DFT results

Fe₃Ge₂Sr [P6₃/mmc, no. 194]
functional: r2SCAN
width of the photon-energy range with hyperbolic dispersion: 0.00 eV
mean imaginary dielectric constant ε₂ due to interband transitions at wavelengths of 800 to 2500 nm: 24

LaNi5B2 [Immm]
functional: r2SCAN
ΔEf: -0.34 eV atom⁻¹

CeNiO₈P₂ [P3̄m1, no. 164]
functional: r²SCAN+U shifted to the HSE06 gap
ordinary refractive index at 589 nm: 2.30
real part of the refractive index for E ∥ c at 589 nm: 2.22

AlAu₂SrZn [I4̄m2, no. 119]
functional: r2SCAN
G-modulus: 18.7 GPa
Young's modulus of elasticity: 51.9 GPa
lateral contraction ratio ν: 0.38
crystal density: 8.88 g/cm^3
K: 74.3 GPa
universal elastic anisotropy index: 0.86

Mn6AlGe [P4/mmm]
functional: r2SCAN
real part of the dielectric constant at a wavelength of 633 nm: 0.88
imaginary part of the relative permittivity at 633 nm: 19

C₁₂H₂₈B₁₀Si₂ [C2/m, no. 12]
functional: r²SCAN+rVV10
mean atoms-in-molecules (AIM) charge on Si: 2.96 e
mean atoms-in-molecules (AIM) charge on B: 0.93 e
mean atoms-in-molecules (AIM) charge on C: -0.82 e
mean atoms-in-molecules (AIM) charge on H: -0.19 e

TlPb2LaS4 [P2/m]
functional: r²SCAN+rVV10
atomic volume: 27.0 Å³ per atom

BiPdO3 [P21/m]
functional: r2SCAN
number of electrons in occupied 6s states per Bi atom: 1.8
mean energy of the filled bismuth 6s states measured from the valence band edge: -8.90 eV
number of electrons in occupied 6p states per Bi atom: 1.3
mean energy of the filled bismuth 6p states measured from the valence band edge: -4.28 eV
number of electrons in occupied 4d states per Pd atom: 8.2
mean energy of the filled palladium 4d states measured from the valence band edge: -3.22 eV

CuGe₂Te₄ [P4̄2m, no. 111]
functional: r²SCAN+rVV10
number of electrons in occupied 3d states per Cu atom: 9.8
mean energy of the filled copper 3d states measured from the Fermi level: -2.96 eV
number of electrons in occupied 4s states per Ge atom: 1.6
mean energy of the filled germanium 4s states measured from the Fermi level: -9.22 eV
number of electrons in occupied 4p states per Ge atom: 2.4
number of electrons in occupied 5s states per Te atom: 1.8

BaO₇Ti₂Zn₂ [Imm2, no. 44]
functional: r²SCAN shifted to the HSE06 gap
refractive index n (λ → ∞): 2.07
ε_inf: 4.27
real part of the complex refractive index at 589 nm: 2.12
long-wavelength birefringence: 0.082
refractive-index anisotropy at 589 nm: 0.104
Abbe's number: 27

LiNpO₅Pb [C2/c, no. 15]
functional: HSE06
theoretical smallest valence-to-conduction band separation at the same k-point: 2.95 eV
theoretical band gap including spin-orbit coupling: 2.58 eV
theoretical direct gap Eg,dir with spin-orbit coupling included: 2.58 eV

CaNi₄Si₂ [I4/mcm, no. 140]
functional: r2SCAN
atomic volume: 13.3 Å³ per atom

LaNi₂Si₂Y [P3̄m1, no. 164]
functional: r2SCAN
La 5d partial density of states at the Fermi level per eV per La atom: 0.80
La 4f partial density of states at the Fermi level per eV per La atom: 0.082
Y 4d partial density of states at the Fermi level per eV per Y atom: 0.55
Ni 3d partial density of states at the Fermi level per eV per Ni atom: 0.78
Si 3p partial density of states at the Fermi level per eV per Si atom: 0.75

AgCa₆Ga₂ [P4₂/mnm, no. 136]
functional: r2SCAN
number of electrons in occupied 4d states per Ag atom: 9.9
mean energy of the filled silver 4d states measured from the Fermi level: -5.39 eV
number of electrons in occupied 4s states per Ga atom: 1.7
mean energy of the filled gallium 4s states measured from the Fermi level: -5.74 eV
number of electrons in occupied 4p states per Ga atom: 3.7
mean energy of the filled gallium 4p states measured from the Fermi level: -1.20 eV

Mg₆PdZn₅ [P2/m, no. 10]
functional: r2SCAN
plasma frequency ωp: 6.68 eV
root-mean-square Fermi velocity: 10.4 ×10⁵ m/s
ρλ: 12.1 ×10⁻¹⁶ Ω m²
lowest Drude plasma frequency: 6.01 eV
maximum plasma frequency: 7.10 eV
ρλ product along the best axis: 10.9 ×10⁻¹⁶ Ω m²

Ca2RhAl3 [R-3m]
functional: r2SCAN
mean imaginary dielectric constant ε₂ due to interband transitions at wavelengths of 800 to 2500 nm: 38

hexagonal CoS
functional: r2SCAN
largest sphere-integrated spin magnetisation: 1.32 μ_B

AlFeHfRh [F4̄3m, no. 216]
functional: HSE06
theoretical E_gap: 0.68 eV

CoPdSnTi [F4̄3m, no. 216]
functional: r2SCAN
wavelength at the reflectance minimum: 500 nm
R_min at the reflectivity dip: 39 %

C₁₆H₁₀Br₂F₄N₆O₂ [P1̄, no. 2]
functional: r²SCAN+rVV10
K/G: 2.78
longitudinal wave speed cL: 3.21 km s⁻¹
shear sound velocity: 1.58 km s⁻¹
average sound velocity: 1.78 km s⁻¹
Debye temperature (ΘD): 239 K
minimum phonon thermal conductivity: 0.72 W m⁻¹ K⁻¹

NaP [P2₁2₁2₁, no. 19]
functional: r2SCAN
average electron effective mass: 0.50 m_e

GeRbScSe₃ [P2₁/m, no. 11]
functional: r²SCAN+rVV10
mh* (∥ b): 0.61 m_e
[101] hole mass: 0.86 m_e

GeMg₂Rh₂ [Immm, no. 71]
functional: r2SCAN
mean Mg Bader volume: 6.2 Å3
mean Rh Bader volume: 26.7 Å3
mean Ge Bader volume: 18.2 Å3

CGa₂NSc₆ [Fm3̄m, no. 225]
functional: r2SCAN
number of electrons in occupied 3d states per Sc atom: 1.7
mean energy of the filled scandium 3d states measured from the Fermi level: -2.30 eV
number of electrons in occupied 4s states per Ga atom: 1.3
mean energy of the filled gallium 4s states measured from the Fermi level: -6.50 eV
number of electrons in occupied 4p states per Ga atom: 2.9
mean energy of the filled gallium 4p states measured from the Fermi level: -1.83 eV

NiTe [R3̄m, no. 166]
functional: r²SCAN+rVV10
remark: metallic, and in good metals electrons carry most of the heat
K/G: 2.17
longitudinal wave speed cL: 3.23 km s⁻¹
shear sound velocity: 1.72 km s⁻¹
average sound velocity: 1.93 km s⁻¹
Debye temperature (ΘD): 208 K
minimum phonon thermal conductivity: 0.49 W m⁻¹ K⁻¹

AuCa₃Sr [P2₁/m, no. 11]
functional: r2SCAN
unscreened Drude plasma energy: 2.72 eV
minimum Drude plasma frequency over polarization directions: 2.37 eV
lowest plasmon energy: 4.23 eV
width of the transparency window above the plasmon: 0.00 eV
−ε′/ε″ (633 nm): 1.4
solar-weighted absorptance of an optically thick sample: 31 %

IrNiSn₂ [Pmma, no. 51]
functional: r2SCAN
real part of the dielectric constant at a wavelength of 633 nm: -6.2
imaginary part of the relative permittivity at 633 nm: 14

Al₂La [P6₃/mmc, no. 194]
functional: r2SCAN
density of states at the Fermi level: 0.74 per eV per atom

Ho4OsBr4 [C2/c]
functional: r²SCAN+rVV10
ΔEf: -1.49 eV atom⁻¹

AgPt₆Sn [P4/mmm, no. 123]
functional: r2SCAN
mean Pt Bader volume: 16.8 Å3
mean Ag Bader volume: 13.6 Å3
mean Sn Bader volume: 13.1 Å3

AgAuF₃ [Pmmn, no. 59]
functional: r2SCAN
principal component of the electric field gradient at the silver site: -6.54 ×10²¹ V/m²
electric field gradient asymmetry η at the silver nucleus: 0.49

C₈H₃₄Co₄N₄O₁₈P₆ [P1̄, no. 2]
functional: r²SCAN+rVV10
elastic stiffness constant C45: 2.7 GPa
elastic stiffness constant C46: 1.0 GPa
elastic stiffness constant C56: 0.9 GPa